Computed values

An O atom (bonded to 2 In, 1 Ga and 2 Zn at 1.97 to 2.62 Å) in a-InGaZnO (In:Ga:Zn = 3:2:1) (sample 6, generated by quenching, no defect introduced) was studied in LAK on r2SCAN geometries (remark: such values missed their lab check; a learned potential made the glass), where its ¹⁷O quadrupole coupling constant (C_Q) equals 2.64 MHz.
Within LAK on r2SCAN geometries, an O atom (bonded to 2 In and 2 Ga; 3.22 Å from the defect) at an O vacancy holding one H (charge +1; as H on metal; the missing O was bonded to 2 In and 1 Ga; nearest metals Ga at 1.9 Å, In at 2.3 Å, In at 2.6 Å, In at 3.2 Å and In at 3.4 Å) in amorphous In-Ga oxide (In:Ga = 2:1) (remark: such values missed their lab check; a learned potential made the glass) is found to have a ¹⁷O quadrupole coupling constant (C_Q) of -2.18 MHz.
Within HSE06 on r2SCAN geometries, an O atom (bonded to 1 In, 2 Ga and 1 Zn; 3.90 Å from the defect) at interstitial H (charge -1; as H on metal; nearest metals Zn at 1.7 Å, Zn at 2.0 Å, In at 2.4 Å, In at 2.8 Å and Ga at 3.6 Å) in a-InGaZnO (In:Ga:Zn = 2:3:1) (remark: such values missed their lab check; a learned potential made the glass; usually not the lowest form at this charge; includes a lasting rearrangement of the glass) is found to have a ¹⁷O quadrupole coupling constant (C_Q) of 1.50 MHz.
An O atom (bonded to 4 In; 2.80 Å from the defect) at interstitial H (charge -1; as a hydroxyl; nearest metals In at 2.6 Å, In at 2.7 Å, In at 2.8 Å, In at 2.8 Å and In at 2.9 Å) in amorphous In2O3 was studied in r2SCAN (remark: such values missed their lab check; a learned potential made the glass; metals trap two of the electrons, and in HSE06 such forms are almost never as stable as charge +1; includes a lasting rearrangement of the glass), where its ¹⁷O quadrupole coupling constant (C_Q) equals -3.21 MHz and its EFG tensor asymmetry equals 0.54.
An O atom (neighbours Ga at 1.88 Å (which has 4 O), Ga at 1.96 Å (5 O), Ga at 2.02 Å (5 O); 2.61 Å from the defect) at an O vacancy (charge +2; the missing O was bonded to 1 In and 2 Ga; nearest metals In at 1.8 Å, Ga at 2.2 Å, Ga at 2.5 Å, In at 3.2 Å and Ga at 3.5 Å) in a-InGaZnO (In:Ga:Zn = 1:4:1) was studied in r2SCAN (remark: such values missed their lab check; a learned potential made the glass; includes a lasting rearrangement of the glass), where its ¹⁷O quadrupole coupling constant (C_Q) equals 7.49 MHz and its EFG tensor asymmetry equals 0.31.
An O atom (bonded to 1 In and 2 Ga; 3.30 Å from the defect) at an O vacancy (charge +2; the missing O was bonded to 1 In and 2 Ga; nearest metals Ga at 2.1 Å, Ga at 2.4 Å, Ga at 2.8 Å, In at 3.2 Å and Ga at 3.4 Å) in amorphous In-Ga mixed oxide with a molar In-to-Ga ratio of 1:2 was studied in r2SCAN (remark: such values missed their lab check; a learned potential made the glass; includes a lasting rearrangement of the glass; the sign means little, as η is near 1), where its ¹⁷O quadrupole coupling constant (C_Q) equals 4.11 MHz and its EFG tensor asymmetry equals 0.92.
An O atom (bonded to 1 Ga and 3 Zn; 3.79 Å from the defect) at an O vacancy holding two H (charge 0; as two H on metals; the missing O was bonded to 1 Ga and 3 Zn; nearest metals Zn at 2.0 Å, Ga at 2.2 Å, Zn at 2.3 Å, Zn at 2.3 Å and Ga at 3.3 Å) in amorphous Ga-Zn mixed oxide with a molar Ga-to-Zn ratio of 1:2 was studied in r2SCAN (remark: such values missed their lab check; a learned potential made the glass), where its ¹⁷O quadrupole coupling constant (C_Q) equals -2.64 MHz and its EFG tensor asymmetry equals 0.62.
An O atom (bonded to 2 Ga and 1 Zn at 1.86 to 1.95 Å) (the higher in coupling of 2 such) in amorphous Ga-Zn oxide (Ga:Zn = 2:1) (defect-free, quenched sample 5) was studied in LAK on r2SCAN geometries (remark: such values missed their lab check; a learned potential made the glass), where its ¹⁷O quadrupole coupling constant (C_Q) equals 5.55 MHz.